When a-HfO$_{2}$/a-InGaZnO$_{4}$ interface with a nearby oxygen vacancy (d = 0.0 Å from interface 1 into a-HfO$_{2}$, first shell 2 Hf / 1 In / 1 Zn) is calculated with HSE06 (remark: one site in one model; one charge is only metastable; includes a wider rearrangement of the stack; not converged with the cell's size; a lower structure may be missing; this method missed its lab check), the transition level above valence band of amorphous InGaZnO4 (+2/+1) is 4.13 eV, the transition level below conduction band of amorphous InGaZnO4 (+2/+1) is -1.51 eV, the transition level above valence band of amorphous HfO2 (+2/+1) is 3.87 eV, the transition level below conduction band of amorphous HfO2 (+2/+1) is 1.69 eV, the transition level above valence band of amorphous InGaZnO4 (+2/0) is 3.41 eV and the transition level below conduction band of amorphous InGaZnO4 (+2/0) is -0.79 eV. We ran HSE06 on oxygen-vacancy–nitrogen complex near the interface of an amorphous SiO$_{2}$ film on amorphous InGaZnO$_{4}$ (in the amorphous SiO$_{2}$, 1.6 Å away from interface 1) (remark: one site in one model; this method missed its lab check) and found that its transition level above valence band of amorphous InGaZnO4 (+1/0) is 0.97 eV and its transition level above valence band of amorphous InGaZnO4 (0/-1) is 1.91 eV. We ran HISS on oxygen interstitial near the heterointerface of an amorphous Al$_{2}$O$_{3}$ film on amorphous InGaZnO$_{4}$ (2.3 Å into the amorphous Al2O3 from interface 1, bonded to 1 Al + 1 In + 1 O at charge +1, bonded to 2 Al + 1 In at charge -2) (remark: one site in one model; a metastable level in HSE06; includes a wider rearrangement of the stack; the defect moves or rebonds away from this site; not converged with the cell's size; the same calculation in HSE06 missed its lab check) and found that its transition level above valence band of amorphous InGaZnO4 (0/-1) is 2.33 eV and its transition level above valence band of amorphous InGaZnO4 (-1/-2) is 1.74 eV.